Q: What does r²SCAN give for Sc$_3$Co$_8$Ge [R3m, no. 160]?
A: The magnetic moment is 0.92 μB/atom.